Computed values

[r²SCAN] (010)-oriented Ti13Ni2 surface (No. 2), 12.8 Å thick film: work function Φ = 3.37 eV
[WC] (001)-oriented WPt8 surface (No. 139), 7.8 Å thick film: work function Φ = 5.35 eV
[r2SCAN+SOC] (001)-oriented CaPtSi surface (No. 198), 9.5 Å thick film: work function Φ = 3.80 eV
[GGA-PBEsol] UB12 (Fm-3m), (001) surface, 7.4 Å film: work function Φ = 5.22 eV; vs experimental value: UB12 (Fm-3m): work function = 2.96 eV (298 K)
[r²SCAN] HfCu2In (Fm-3m), (110) surface, 4.5 Å film: work function Φ = 4.16 eV
[WC] (101)-oriented ordered Ba2As0.5P0.5 surface (No. 123), 13.2 Å thick film (remark: doubtful: the pseudopotential, basis or grid may have caused an error): work function Φ = 1.47 eV
[r2SCAN+rVV10] (100)-oriented TiNi3Al4 surface (No. 139), 9.7 Å thick film: work function Φ = 4.53 eV
[BEEF-vdW] FeIr4Zn, (110)-cut slab, ~8 Å thick, outermost Fe replaced by Co: work function Φ = 5.39 eV
[GGA-PBEsol] (010)-oriented Y2NiGe6 surface (No. 38), 5.9 Å thick film: work function Φ = 4.24 eV
[GGA-PBEsol] (100)-oriented CaCoSi surface (No. 129), 13.5 Å thick film: work function Φ = 3.42 eV
[GGA-PBEsol] (110)-oriented Cu2O3 surface (No. 43), 7.5 Å thick film: work function Φ = 5.48 eV
[HISS] ZrTiCu, (110) film, about 9 Å thick, with Au for the outermost Cu (remark: doubtful): work function Φ = 3.88 eV
[GGA-PBEsol] (001)-oriented IrAl3 surface (No. 63), 4.2 Å thick film: work function Φ = 4.36 eV
[r²SCAN] (11-20)-oriented Ir3RhCo4 surface (No. 160), 4.0 Å thick film (remark: doubtful): work function Φ = 4.60 eV
[r²SCAN] (100)-oriented La2Ni4P3 surface (No. 119), 5.9 Å thick film: work function Φ = 3.67 eV
[r²SCAN] (11-20)-oriented Ag3Cu2Al3 surface (No. 156), 5.7 Å thick film: work function Φ = 4.22 eV
[vdW-DF-C09] (11-20)-oriented CaPdCuZn surface (No. 160), 4.3 Å thick film: work function Φ = 3.58 eV
[HSE] (11-20)-oriented Sc2SbSe surface (No. 187), 9.8 Å thick film: work function Φ = 3.82 eV
[optB88-vdW] (110)-oriented LiCu2Si surface (No. 225), 4.0 Å thick film: work function Φ = 3.47 eV
[r²SCAN] (001)-oriented CoPdNi surface (No. 12), 10.1 Å thick film: work function Φ = 4.40 eV
[GGA-PBEsol] (110)-oriented Sn4BiTe5 surface (No. 87), 7.0 Å thick film (remark: doubtful): work function Φ = 3.75 eV
[HSEsol] CaHg2 (P6/mmm), (11-20) surface, 7.3 Å film: work function Φ = 3.81 eV
[SG4] (010)-oriented Y2Rh2Zn surface (No. 15), 5.3 Å thick film: work function Φ = 3.08 eV
[HSEsol] (010)-oriented WTi2VC4 surface (No. 12), 6.0 Å thick film: work function Φ = 4.19 eV
[vdW-DF-cx] (010)-oriented Ag4Al3 surface (No. 8), 4.4 Å thick film: work function Φ = 4.26 eV
[BEEF-vdW] Fe6Co5Ni, (10-10)-cut slab, thickness ≈ 10 Å, indexed as {211} in the underlying cubic cell, Ru substituted for the outermost Fe (remark: doubtful: the cells may differ in a second way, such as a distortion that only some of them made, so their differences needn't come from the stated change): work function Φ = 4.70 eV
[GGA-PBEsol] (101)-oriented Zr5Te4 surface (No. 87), 7.2 Å thick film: work function Φ = 3.65 eV
[GGA-PBEsol] (110)-oriented ScNbRuRh surface (No. 216), 11.2 Å thick film: work function Φ = 4.26 eV
[GGA-PBEsol] Hf2PdNi3Al2 (P3m1), (11-20) surface, 4.1 Å film: work function Φ = 4.45 eV
[DFT-LDA] (100)-oriented TaW5 surface (No. 12), 19.0 Å thick film: work function Φ = 3.98 eV
[GGA-PBEsol] VRh (Cmmm), (100) surface, 14.4 Å film: work function Φ = 4.63 eV
[r2SCAN+rVV10] (110)-oriented La2RhSn4 surface (No. 38), 4.8 Å thick film: work function Φ = 3.46 eV